First-principles data

In2S3 (monolayer, structure type α-In2Se3), with -1% biaxial strain applied, after relaxing an initially polar structure, 4-fold metal sites below 6-fold metal sites
functional: HSE06 on r2SCAN+rVV10 geometries
remark: not checked against measurements; another form is lower than the polar one
theoretical band gap Eg: 2.11 eV

CdI2-type IrTe2, r2SCAN lattice parameters and atomic positions
functional: r2SCAN + SOC
remark: without dispersion, so weakly bound layers or chains may lie too far apart
specific Sharvin conductance, (0001) plane: 0.364 ×10¹⁵ S/m²
specific Sharvin conductance, (10-10) plane: 0.513 ×10¹⁵ S/m²
specific Sharvin conductance, (11-20) plane: 0.518 ×10¹⁵ S/m²
specific Sharvin conductance, (10-11) plane: 0.463 ×10¹⁵ S/m²

bare (111)-oriented copper surface, Cl atom (bonded to Hf) of intact adsorbed HfCl4, areal coverage of 1.14 per square nanometer
functional: RPBE ΔSCF on r2SCAN+rVV10 geometries
remark: its lab check passed, but had no case like this
chlorine 2p3/2 electron binding energy below the Fermi level after calibration against a single experimental peak: 198.51 eV

Sr-doped m-ZrO2 (P21/c), 3.12 cat% Sr, with 1.56% compensating O vacancies, epitaxially strained to the (111) plane of the polar phase at +3% biaxial strain, in its own lowest-energy orientation, single Zr31SrO63 SQS
functional: r2SCAN+rVV10
volume per cation: 34.65 Å3
average biaxial film stress σf (compressive negative): 0.9 GPa